{"formula": "β-Si3N4(0001) slab carrying 6.0 OH and 6.0 NH surface groups per nm²", "case": "reaction O-H* + HfCl4 → O-HfCl3* + HCl at a full inhibitor layer of (dimethylamino)trimethylsilane (bound by SiMe3(NMe2) + H* → SiC3H9* + C2H7N; 2.0 per nm²), lateral cell area: 1.50 nm²", "xc": "HSE06-D3(BJ)//r2SCAN+rVV10", "remark": "not checked against measurements; the slab has a lower form", "reaction energy (from the separated reactants to the separated products) [eV]": 0.41}
{"formula": "near-interfacial V_O in an amorphous HfO2/In3GaZn2O8 bilayer, both layers amorphous", "case": "distance to interface 2 = 6.6 Å, in a-In3GaZn2O8, nearest neighbors 1 × Ga, 1 × In, 1 × Zn", "xc": "HSE06", "remark": "one site in one model; a metastable level; the glass itself may hold the carrier; the defect moves or rebonds away from this site; a nearby site is lower; a lower state of another sort isn't counted; not converged with the cell's size; a lower structure may be missing; this method missed its lab check; includes rebonding", "vertical level above valence band of amorphous In3GaZn2O8 (charge +1 to +2) [eV]": 0.76, "relaxation energy after the vertical transition (charge +1 to +2) [eV]": 1.33, "mass-weighted displacement ΔQ between the charge states (+2/+1) [amu^½ Å]": 21.9}
{"formula": "gas-phase ion-pair process e⁻ + AlH2(OSiH3) → AlH2⁺ + SiH3O⁻ + e⁻", "xc": "PBE0-D3(BJ)//ωB97X-D3(BJ)", "remark": "not checked against measurements", "thermochemical threshold energy at 0 K [eV]": 9.70}
{"formula": "Al", "sg": "Fm-3m", "case": "jump of one solute Ir atom into a neighboring Al vacancy, 2.83 Å jump with fractional vector 0, 0.5, 0.5", "xc": "PBEsol", "remark": "not checked against measurements", "energy barrier [eV]": 1.47}
{"formula": "4H-SiC", "case": "tungsten on the silicon site, 4H polytype, charge +1, spin 1/2, on the quasi-cubic site of Si, about Cs symmetry, nucleus: Si with 4 C at 1.88 to 1.91 Å, 3.17 Å from the atom with the most spin, mean of 2 alike", "xc": "r2SCAN on HSE06 geometries", "remark": "the isotropic part lacks core polarization", "isotropic ²⁹Si hyperfine coupling a [MHz]": -19.8, "axial ²⁹Si hyperfine coupling b (A∥ = a + 2b) [MHz]": -1.12}
{"formula": "HBr on clean Co(0001)", "case": "coverage 1.19 per nm², reacted: split into Br (on Co) and H (on Co), 1 Br-H bond opened", "xc": "RPBE", "remark": "the same calculation in r2SCAN+rVV10 missed its lab check; other products may be lower", "reactive adsorption energy from the gas (negative if exothermic) [eV]": -1.68}
{"formula": "bare Mo(110)", "case": "inhibitor layer of ethanol (bound by EtOH → C2H5O* + ½ H2), 1.54 nm² cell", "xc": "rev-vdW-DF2//r2SCAN+rVV10", "remark": "r2SCAN+rVV10 missed its lab check on layers' densities and losses", "reaction energy per added molecule (from 5.2 to 5.9 per nm²) [eV]": -0.61, "reaction energy per added molecule (from 5.9 to 6.5 per nm²) [eV]": -0.30}
{"formula": "monoclinic HfO2", "sg": "P21/c", "case": "Cr on Hf's site, charge -2, spin 2, about C1 symmetry, nucleus: O with 3 Hf at 2.06 to 2.15 Å, 2.71 Å from the atom with the most spin", "xc": "HSE06", "principal ¹⁷O hyperfine value (smallest in size) [MHz]": -4.12, "principal ¹⁷O hyperfine value (middle in size) [MHz]": -4.14, "principal ¹⁷O hyperfine value (largest in size) [MHz]": -6.50, "core-polarization part of the isotropic ¹⁷O hyperfine coupling [MHz]": 0.26}